Y2NiIn (space group P4/mmm)
functional: rMS-RPBEl
formation energy per atom: -0.46 eV/atom

CsBaAs (space group P4/nmm)
functional: r2SCAN
crystal density: 4.107 g/cm3
average nearest-neighbour interatomic distance: 3.500 Å
cell parameter a: 5.796 Å
lattice constant c: 8.307 Å
mean As-site bond distance (CN = 4): 3.335 Å